Simulation summary

According to r²SCAN, Sc2MgAg3 [P4/mmm] has an electrons per atom (filled shells, Sc 3d) of 1.9, a band centre from the Fermi level (filled shells, Sc 3d) of -1.79 eV, an electrons per atom (filled shells, Ag 4d) of 9.8 and a band centre from the Fermi level (filled shells, Ag 4d) of -5.35 eV.

According to r²SCAN, Ni4Cu [I4/m] has a mean Bader basin volume (Ni) of 10.7 Å³ and a mean Bader basin volume (Cu) of 10.5 Å³.

At the HSE level, magnesium manganese selenide (MgMnSe2) [P4/mmm, No. 123] shows a calculated band gap of 2.33 eV.

According to r²SCAN+rVV10, C6H6F4N4O8 [P2_1/c, No. 14] has an electron mass (along b) of 47 m_e.

At the r²SCAN+rVV10 level, GaPTeS3 [P1, No. 1] shows an elastic constant (C44) of 28.2 GPa, an elastic constant (C55) of 31.3 GPa, an elastic constant (C66) of 16.3 GPa, an elastic constant (C14) of 2.6 GPa, an elastic constant (C15) of -2.8 GPa and an elastic constant (C16) of -0.6 GPa.

At the r²SCAN+U level, cobalt tin fluoride (CoSnF4) [C2, No. 5] shows a volume of 14.6 Å³ per atom.

According to r²SCAN, PdGaAl [I4mm] has a field gradient Vzz (Pd) of -4.67 ×10²¹ V/m², a field gradient's asymmetry (Pd) of 0.00, a quadrupole coupling size (Pd) of 74.5 MHz, a highest NQR line (Pd) of 22.3 MHz, a field gradient Vzz (Ga) of -5.39 ×10²¹ V/m² and a field gradient's asymmetry (Ga) of 0.00.

According to r²SCAN with spin–orbit coupling, K2LaTa5O15 [P4/mbm] has a valence spin splitting of 0.00 meV, a valence spin splitting coefficient α of 0.00 eV Å, a conduction spin splitting of 0.00 meV and a conduction spin splitting coefficient α of 0.00 eV Å.